Computed values

With PBEsol, we obtain for the (0 0 1) Co2Cu2Al surface in I4/mmm, #139 (t_film = 14.6 Å) a calculated VBM–CBM gap of 0.00 eV.
Calculations on the (11-20) surface of CuInO2 in R3m (5.2 Å film) with PBEsol (remark: doubtful: it includes the strain energy of another functional's geometry) yield a surface energy γ of 0.78 J m-2.
With PBEsol, we obtain for the (1 1 0) elemental potassium surface in Im-3m, #229 (t_film = 11.1 Å) an electronic DOS in a window of about ±0.2 eV centered on the Fermi energy of 0.817 states/eV per atom.
Experiment gives AlAs (zincblende, F-43m) an electron affinity of 3.5 eV (298 K). Calculations on the (1 1 0) zinc-blende aluminium arsenide surface in F-43m, #216 (t_film = 6.0 Å) with HSEsol yield an electron affinity χ of 4.90 eV.
With PBE, we obtain for TiTaSiGe in Pmm2 an electronic DOS in a window of about ±0.4 eV centered on the Fermi energy of 0.509 states/eV per atom.
Calculations on a V_Se (q = 0) center in calcium selenate in I41/a, #88 (simulation box of 24 atoms) with HSEsol (remark: doubtful) yield a calculated widest band gap in the vicinity of the Fermi level of 2.498 eV.
With PBE, we obtain for the (100) surface of Cd2ZnTe3 in Imm2 (6.7 Å film) an electron affinity χ of 3.58 eV.
Calculations on a V_Te (q = 0) center (next to 3 Sb and 3 Te) in GST-124 in R-3m, #166 (simulation box of 28 atoms) with PBE yield an electronic DOS in a window of about ±0.4 eV centered on the Fermi energy of 0.540 states/eV per atom.